First-principles data

beta-silicon nitride, substitutional arsenic impurity at the nitrogen site, at the 6h position with 3 Si nearest neighbours, average bond length 1.74 Å by DD-RSH-CAM (remark: this charge state isn't settled) => nearest-neighbour distance d_NN of As (neighbour: Si), charge 0 2.15 Å, arsenic displacement from the lattice site in the 0 charge state 0.89 Å, nearest-neighbour distance d_NN of As (neighbour: Si), charge -2 2.20 Å, arsenic displacement from the lattice site in the -2 charge state 0.90 Å, nearest-neighbour distance d_NN of As (neighbour: Si), charge -4 2.37 Å, arsenic displacement from the lattice site in the -4 charge state 2.04 Å
3C-silicon carbide (#216), substitutional arsenic impurity at the carbon site by r²SCAN => nearest-neighbour distance d_NN of As (neighbour: Si), charge +1 2.18 Å, arsenic displacement from the lattice site in the +1 charge state 0.00 Å